[PBEsol ΔSCF on r2SCAN+rVV10 geometries] Mo(110) (clean surface), C atom (bonded to 2 H and O, and to 2 Mo of the surface) of intact adsorbed HCHO, adsorbate coverage of 0.89 per nm² (remark: not checked against measurements): core-level C 1s binding-energy shift (relative to C bonded to 2 H and O in gaseous HCHO, after adding the adsorbate-free surface's work function) = -4.47 eV
[r2SCAN ΔSCF on r2SCAN+rVV10 geometries] (101) face of alpha-cristobalite SiO2 carrying 4.9 hydroxyls per square nanometre as single silanols, C atom (in C10H28GeO2SbSi2; bonded to 3 H and C; one of 2 alike) of the adsorbed product of the step O-Ge(OEt)3* + Sb(SiMe3)3 → O-Ge(OEt)2(Sb(SiMe3)2)* + SiMe3(OEt) (earlier: Ge(OEt)4 binds at O-H and loses OEt as EtOH), adsorbate coverage of 0.61 per nm² (remark: not checked against measurements; the product may have lower forms; less sure, as electrons probably drifted into a level that the hole pulls down): core-level C 1s binding-energy shift (relative to C bonded to 3 H and C in gaseous Ge(OEt)4) = -0.12 eV, final-state (screening) part of the C 1s shift (relative to C bonded to 3 H and C in gaseous Ge(OEt)4) = -0.77 eV
[r2SCAN ΔSCF on r2SCAN+rVV10 geometries] Co(0001) (clean surface), C atom (in C2H5; bonded to 2 H and C, and to 3 Co of the surface) of the adsorbed product of the step ZnEt2 → ZnEt* + Et*, adsorbate coverage of 1.19 per nm² (remark: not checked against measurements; the product may have lower forms): core-level C 1s binding-energy shift (relative to C bonded to 3 H and C in gaseous ZnEt2, after adding the adsorbate-free surface's work function) = -1.31 eV, initial-state part of the C 1s shift (relative to C bonded to 3 H and C in gaseous ZnEt2, after adding the adsorbate-free surface's work function) = 2.31 eV, final-state (screening) part of the C 1s shift (relative to C bonded to 3 H and C in gaseous ZnEt2, after adding the adsorbate-free surface's work function) = -3.62 eV
[HSE06 ΔSCF on r2SCAN+rVV10 geometries] bare (0001)-oriented β-Si3N4 surface, C atom (bonded to O and Mo; C-O 1.13 Å, C-Mo 2.14 Å) of intact adsorbed Mo(CO)6, adsorbate coverage of 0.67 per nm² (remark: not checked against measurements; the surface is metastable, as it has a lower form; at best metastable, as a reacted form is lower; less sure, as electrons probably drifted into a level that the hole pulls down): core-level C 1s binding-energy shift (relative to C bonded to O and Mo in gaseous hexacarbonylmolybdenum) = -0.07 eV
[r2SCAN ΔSCF on r2SCAN+rVV10 geometries] bare Ge(100) in the p(2×2) buckled-dimer reconstruction, C atom (bonded to 2 H and C, and to Ge of the surface; one of 2 alike) of intact adsorbed C2H4, adsorbate coverage of 0.78 per nm² (remark: not checked against measurements): core-level C 1s binding-energy shift (relative to C bonded to 2 H and C in gaseous C2H4) = -2.29 eV, initial-state part of the C 1s shift (relative to C bonded to 2 H and C in gaseous C2H4) = 0.65 eV, final-state (screening) part of the C 1s shift (relative to C bonded to 2 H and C in gaseous C2H4) = -2.94 eV
[PBEsol ΔSCF on r2SCAN+rVV10 geometries] fluorinated wurtzite ZnO(10-10), with 11.9 F per nm², C atom (in C3H9Si; bonded to 3 H and Si; one of 3 alike) of reacted SiMe3Cl (split into C3H9Si (on F) and Cl (on Zn)), coverage 0.75 per nm² (remark: not checked against measurements; the surface is metastable, as it has a lower form; other products may be lower): core-level C 1s binding-energy shift (relative to C bonded to 3 H and Si in gaseous SiMe3Cl) = -0.27 eV
[PBEsol ΔSCF on r2SCAN geometries] monoclinic O2Zr (P2_1/c), C_O–La_Zr center, charge +3, on the O site with 3 Zr at 2.05 to 2.16 Å, atom: C with 2 O at 1.31 to 1.32 Å and 2 Zr at 2.47 to 2.62 Å, part of the defect (remark: such values missed their lab check; less sure, as charge may have moved towards the hole): core-level C 1s binding-energy shift (relative to interstitial C at charge +4) = -3.11 eV
[PBEsol ΔSCF on HSE06 geometries] SiO2 on the polar faces of 4H-SiC, C atom (bonded to 4 Si at 1.90 to 2.03 Å; 1.2 Å from the defect's centre; 0.5 Å into the 4H-SiC from the interface at the C face (000-1) of 4H-SiC) at an O vacancy (charge 0; 0.7 Å into the amorphous SiO2 from the interface at the C face (000-1) of 4H-SiC) in a stack (remark: atoms' shifts narrowly missed their lab check; one small model of the interface): core-level C 1s binding-energy shift (relative to the mean line inside the 4H-SiC without the defect) = 0.61 eV, initial-state part of the C 1s shift (relative to the mean line inside the 4H-SiC without the defect) = 0.63 eV, final-state (screening) part of the C 1s shift (relative to the mean line inside the 4H-SiC without the defect) = -0.02 eV
[PBEsol ΔSCF on r2SCAN geometries] hexagonal BN, C_N–H_i center, at the measured lattice, charge 0, atom: C with 1 H at 1.11 Å and 3 B at 1.52 Å, part of the defect (remark: such values missed their lab check): core-level C 1s binding-energy shift (relative to C on N's site at charge -1) = 2.85 eV
[HSE06 ΔSCF on r2SCAN+rVV10 geometries] surface-hydroxylated m-HfO2(-111) (2.3 OH_t and 2.3 OH_br per nm²), C atom (bonded to 2 H, O and C; one of 3 alike) of intact adsorbed (3-aminopropyl)triethoxysilane, adsorbate coverage of 0.76 per nm² (remark: not checked against measurements; partly dissociated, with a bond stretched by over 18%; a bond of the surface opens): core-level C 1s binding-energy shift (relative to C bonded to 2 H, O and C in gaseous APTES) = -0.58 eV
[RPBE ΔSCF on r2SCAN+rVV10 geometries] Ru(0001) surface with a 1/4 ML p(2×2) oxygen adlayer in hcp hollow sites, C atom (in C13H17HfO; bonded to H, 2 C and Hf; one of 8 alike) of reacted Hf(MeCp)2Me(OMe) (split into C13H17HfO (on O) and CH3 (on Ru)), adsorbate coverage of 0.57 per nm² (remark: not checked against measurements; other products may be lower; a charge-transfer final state, so the main line may lie higher): core-level C 1s binding-energy shift (relative to C bonded to H, 2 C and Hf in gaseous Hf(MeCp)2Me(OMe), a mean over 8 such atoms, after adding the adsorbate-free surface's work function) = -0.10 eV
[r2SCAN ΔSCF on r2SCAN+rVV10 geometries] bare Pt(111), C atom (bonded to 3 H and C; C-C 1.49 Å) of intact adsorbed acetylacetone (enol), coverage 0.94 per nm² (remark: not checked against measurements): core-level C 1s binding-energy shift (relative to C bonded to 3 H and C in gaseous Hacac, 1.49 Å from its heavy neighbour, after adding the adsorbate-free surface's work function) = -0.90 eV, initial-state part of the C 1s shift (relative to C bonded to 3 H and C in gaseous Hacac, 1.49 Å from its heavy neighbour, after adding the adsorbate-free surface's work function) = 1.26 eV, final-state (screening) part of the C 1s shift (relative to C bonded to 3 H and C in gaseous Hacac, 1.49 Å from its heavy neighbour, after adding the adsorbate-free surface's work function) = -2.16 eV